| Crystal | System | Method | Remark | Result |
|---|---|---|---|---|
| amorphous oxide of In and Ga in the atomic ratio 2:1 | O atom (bonded to 3 In and 1 Ga; 2.94 Å from the defect) at an O vacancy holding one H (charge +1; as H on metal; the missing O was bonded to 4 In; nearest metals In at 2.1 Å, In at 2.1 Å, In at 2.4 Å, In at 2.5 Å and Ga at 3.4 Å) | r2SCAN meta-GGA | such values missed their lab check; a learned potential made the glass | quadrupole coupling C_Q of ¹⁷O 3.28 MHz; field-gradient asymmetry η 0.53 |
| amorphous oxide of Ga and Zn in the atomic ratio 1:1 | O atom (bonded to 2 Ga and 1 Zn; 3.85 Å from the defect) at interstitial H (charge +1; as a hydroxyl; nearest metals Ga at 2.4 Å, Ga at 2.5 Å, Ga at 2.6 Å, Zn at 2.9 Å and Zn at 3.1 Å) | HSE06 on r2SCAN geometries | such values missed their lab check; a learned potential made the glass; includes a lasting rearrangement of the glass | quadrupole coupling C_Q of ¹⁷O 4.96 MHz |
| amorphous multicomponent oxide with In, Ga and Zn cations in a mole ratio of 2:1:3 | O atom (bonded to 2 In and 2 Zn; 2.61 Å from the defect) at an O vacancy holding two H (charge +2; as one H on metal and a hydroxyl; the missing O was bonded to 3 In and 1 Zn; nearest metals In at 2.1 Å, In at 2.1 Å, Zn at 2.5 Å, In at 2.6 Å and Zn at 3.2 Å) | LAK on r2SCAN geometries | such values missed their lab check; a learned potential made the glass | quadrupole coupling C_Q of ¹⁷O -2.97 MHz |
| amorphous In-Zn oxide (In:Zn = 5:1) | O atom (bonded to 4 In; 2.63 Å from the defect) at an O vacancy holding two H (charge 0; as two H on metals; the missing O was bonded to 3 In; nearest metals In at 1.8 Å, In at 2.2 Å, In at 2.3 Å, In at 3.1 Å and In at 3.3 Å) | LAK on r2SCAN geometries | such values missed their lab check; a learned potential made the glass; includes a lasting rearrangement of the glass | quadrupole coupling C_Q of ¹⁷O 1.88 MHz |
| amorphous In-Ga-Zn oxide (In:Ga:Zn = 2:3:1) | O atom (bonded to 1 In and 2 Ga; 3.55 Å from the defect) at interstitial H (charge -1; as a hydroxyl; nearest metals Zn at 2.4 Å, Zn at 2.5 Å, In at 2.6 Å, Ga at 2.9 Å and Ga at 3.3 Å) | r2SCAN meta-GGA | such values missed their lab check; a learned potential made the glass; metals trap two of the electrons, and in HSE06 such forms are almost never as stable as charge +1; includes a lasting rearrangement of the glass | quadrupole coupling C_Q of ¹⁷O 4.42 MHz; field-gradient asymmetry η 0.69 |
| amorphous Ga-Zn oxide (Ga:Zn = 5:1) | O atom (bonded to 3 Ga at 1.84 to 1.86 Å) (the higher in coupling of 2 such), defect-free, quenched sample 6 | r2SCAN with semicore states | such values missed their lab check; a learned potential made the glass | quadrupole coupling C_Q of ¹⁷O 6.15 MHz |
| amorphous In-Ga-Zn oxide (In:Ga:Zn = 3:1:1) | O atom (bonded to 4 In; 3.86 Å from the defect) at an O vacancy holding one H (charge +1; as H on metal; the missing O was bonded to 1 In and 2 Ga; nearest metals Ga at 1.9 Å, Ga at 2.2 Å, In at 2.8 Å, In at 3.4 Å and In at 3.5 Å) | HSE06 on r2SCAN geometries | such values missed their lab check; a learned potential made the glass | quadrupole coupling C_Q of ¹⁷O 2.14 MHz |
| amorphous oxide of Ga and Zn in the atomic ratio 2:1 | O atom (bonded to 3 Ga; 3.13 Å from the defect) at interstitial H (charge +1; as a hydroxyl; nearest metals Ga at 2.3 Å, Zn at 2.6 Å, Zn at 2.6 Å, Ga at 3.0 Å and Zn at 3.3 Å) | HSE06 on r2SCAN geometries | such values missed their lab check; a learned potential made the glass | quadrupole coupling C_Q of ¹⁷O 6.19 MHz |
| amorphous oxide of In and Ga in the atomic ratio 1:1 | O atom (bonded to 2 In and 1 Ga; to 3 In and 1 Ga without the defect; 2.87 Å from the defect) at an O vacancy with one H 3.3 Å away (charge -1; as H on metal; the missing O was bonded to 1 In and 2 Ga; the metals nearest to the vacant site are In at 1.5 Å, Ga at 1.7 Å, Ga at 2.7 Å, Ga at 3.5 Å and In at 3.7 Å) | HSE06 on r2SCAN geometries | such values missed their lab check; a learned potential made the glass; metals trap two of the electrons, and in HSE06 such forms are almost never as stable as charge +1 | quadrupole coupling C_Q of ¹⁷O 4.40 MHz |
| amorphous oxide of In and Zn in the atomic ratio 2:1 | O atom (bonded to 2 In and 2 Zn at 2.03 to 2.16 Å), melt-quench model no. 7, without defects | r2SCAN with semicore states | such values missed their lab check; a learned potential made the glass | quadrupole coupling C_Q of ¹⁷O -2.89 MHz |
| amorphous In-Ga oxide (In:Ga = 1:2) | O atom (bonded to 1 In and 2 Ga; 3.08 Å from the defect) at an O vacancy holding one H (charge +1; as H on metal; the missing O was bonded to 2 In and 2 Ga; nearest metals Ga at 1.9 Å, In at 2.1 Å, In at 2.3 Å, Ga at 2.5 Å and Ga at 3.7 Å) | LAK on r2SCAN geometries | such values missed their lab check; a learned potential made the glass; the structure isn't a minimum in HSE06 | quadrupole coupling C_Q of ¹⁷O 3.61 MHz |
| amorphous multicomponent oxide with In, Ga and Zn cations in a mole ratio of 1:4:1 | O atom (bonded to 2 Ga and 2 Zn; 2.46 Å from the defect) at an O vacancy holding two H (charge 0; as two H on metals; the missing O was bonded to 3 Ga and 1 Zn; nearest metals Ga at 1.7 Å, Ga at 2.0 Å, Ga at 2.4 Å, Zn at 2.7 Å and Ga at 3.5 Å) | HSE06 on r2SCAN geometries | such values missed their lab check; a learned potential made the glass | quadrupole coupling C_Q of ¹⁷O -3.18 MHz |
| amorphous oxide of In and Zn in the atomic ratio 1:5 | O atom (bonded to 2 In and 2 Zn; 3.83 Å from the defect) at interstitial H (charge +1; as a hydroxyl; nearest metals Zn at 2.2 Å, Zn at 2.4 Å, Zn at 2.4 Å, Zn at 2.7 Å and In at 2.7 Å) | r2SCAN meta-GGA | such values missed their lab check; a learned potential made the glass; includes a lasting rearrangement of the glass | quadrupole coupling C_Q of ¹⁷O -2.94 MHz; field-gradient asymmetry η 0.32 |
| amorphous In-Zn oxide (In:Zn = 1:2) | O atom (bonded to 4 Zn; to 5 Zn without the defect; 2.88 Å from the defect) at an O vacancy holding one H (charge -1; as H on metal; the missing O was bonded to 4 Zn; nearest metals Zn at 1.7 Å, Zn at 1.8 Å, Zn at 2.3 Å, Zn at 3.2 Å and Zn at 3.4 Å) | LAK on r2SCAN geometries | such values missed their lab check; a learned potential made the glass; it may ionize in a larger cell; metals trap two of the electrons, and in HSE06 such forms are almost never as stable as charge +1; includes a lasting rearrangement of the glass | quadrupole coupling C_Q of ¹⁷O 5.42 MHz |
| amorphous In-Ga-Zn oxide (In:Ga:Zn = 1:2:1) | O atom (bonded to 1 In and 2 Ga; 1.92 Å from the defect) at interstitial H (charge -1; as a hydroxyl; nearest metals Ga at 2.3 Å, Ga at 2.4 Å, In at 2.5 Å, Ga at 2.6 Å and In at 2.9 Å) | HSE06 on r2SCAN geometries | such values missed their lab check; a learned potential made the glass; metals trap two of the electrons, and in HSE06 such forms are almost never as stable as charge +1; includes a lasting rearrangement of the glass | quadrupole coupling C_Q of ¹⁷O 5.47 MHz |
| amorphous multicomponent oxide with In, Ga and Zn cations in a mole ratio of 10:1:1 | O atom (bonded to 2 In and 1 Zn; 3.77 Å from the defect) at an O vacancy holding two H (charge +2; as one H on metal and a hydroxyl; the missing O was bonded to 2 In and 1 Ga; nearest metals Ga at 1.8 Å, In at 2.0 Å, In at 2.3 Å, In at 3.2 Å and In at 3.5 Å) | LAK on r2SCAN geometries | such values missed their lab check; a learned potential made the glass | quadrupole coupling C_Q of ¹⁷O 3.69 MHz |
| amorphous multicomponent oxide with In, Ga and Zn cations in a mole ratio of 4:2:3 | O atom (bonded to 1 In and 3 Zn; 3.33 Å from the defect) at an O vacancy holding one H (charge -1; as H on metal; the missing O was bonded to 1 In, 1 Ga and 1 Zn; nearest metals Ga at 1.8 Å, Zn at 2.5 Å, In at 2.6 Å, Zn at 3.0 Å and In at 3.5 Å) | r2SCAN meta-GGA | such values missed their lab check; a learned potential made the glass; it may ionize in a larger cell; metals trap two of the electrons, and in HSE06 such forms are almost never as stable as charge +1 | quadrupole coupling C_Q of ¹⁷O 1.02 MHz; field-gradient asymmetry η 0.61 |
| amorphous Ga-Zn oxide (Ga:Zn = 1:5) | O atom (bonded to 1 Ga and 3 Zn at 1.83 to 2.04 Å), defect-free, quenched sample 6 | LAK on r2SCAN geometries | such values missed their lab check; a learned potential made the glass | quadrupole coupling C_Q of ¹⁷O 2.65 MHz |
| amorphous multicomponent oxide with In, Ga and Zn cations in a mole ratio of 1:3:6 | O atom (bonded to 3 Zn; 3.64 Å from the defect) at an O vacancy holding one H (charge +1; as H on metal; the missing O was bonded to 1 Ga and 3 Zn; nearest metals Ga at 1.8 Å, Zn at 2.0 Å, Zn at 2.3 Å, Zn at 2.8 Å and Ga at 3.4 Å) | LAK on r2SCAN geometries | such values missed their lab check; a learned potential made the glass | quadrupole coupling C_Q of ¹⁷O 2.85 MHz |
| amorphous In-Zn oxide (In:Zn = 1:3) | O atom (bonded to 1 In and 3 Zn; to 1 In and 2 Zn without the defect; 2.74 Å from the defect) at an O vacancy (charge 0; the missing O was bonded to 4 Zn; nearest metals Zn at 1.6 Å, Zn at 1.8 Å, Zn at 1.9 Å, Zn at 2.1 Å and Zn at 3.5 Å) | LAK on r2SCAN geometries | such values missed their lab check; a learned potential made the glass | quadrupole coupling C_Q of ¹⁷O 4.91 MHz |
| amorphous oxide of In and Ga in the atomic ratio 1:5 | O atom (bonded to 2 In and 2 Ga; 3.71 Å from the defect) at interstitial H (charge -1; as H on metal; nearest metals Ga at 1.5 Å, In at 2.2 Å, Ga at 2.7 Å, Ga at 3.1 Å and Ga at 3.2 Å) | LAK on r2SCAN geometries | such values missed their lab check; a learned potential made the glass; usually not the lowest form at this charge | quadrupole coupling C_Q of ¹⁷O -1.74 MHz |
| amorphous multicomponent oxide with In, Ga and Zn cations in a mole ratio of 4:1:1 | O atom (bonded to 3 In; 2.96 Å from the defect) at an O vacancy holding one H (charge +1; as H on metal; the missing O was bonded to 2 In and 1 Ga; nearest metals Ga at 1.7 Å, In at 2.4 Å, In at 2.6 Å, In at 3.3 Å and In at 3.6 Å) | HSE06 on r2SCAN geometries | such values missed their lab check; a learned potential made the glass | quadrupole coupling C_Q of ¹⁷O 5.25 MHz |
| amorphous multicomponent oxide with In, Ga and Zn cations in a mole ratio of 1:1:2 | O atom (of a hydroxyl; neighbours Zn at 1.94 Å (which has 4 O), Zn at 2.07 Å (4 O), In at 2.30 Å (6 O); H at 0.985 Å; 0.99 Å from the defect) at an O vacancy holding two H (charge +2; as one H on metal and a hydroxyl; the missing O was bonded to 2 In and 2 Zn; nearest metals Zn at 1.9 Å, In at 2.2 Å, In at 2.5 Å, Zn at 2.6 Å and Ga at 3.3 Å) | r2SCAN meta-GGA | such values missed their lab check; a learned potential made the glass | quadrupole coupling C_Q of ¹⁷O -4.57 MHz; field-gradient asymmetry η 0.48 |
| amorphous oxide of In and Ga in the atomic ratio 3:1 | O atom (bonded to 4 In; 3.57 Å from the defect) at an O vacancy holding one H (charge +1; as H on metal; the missing O was bonded to 4 In; nearest metals In at 2.2 Å, In at 2.3 Å, In at 2.3 Å, In at 2.4 Å and In at 3.6 Å) | HSE06 on r2SCAN geometries | such values missed their lab check; a learned potential made the glass | quadrupole coupling C_Q of ¹⁷O 2.44 MHz |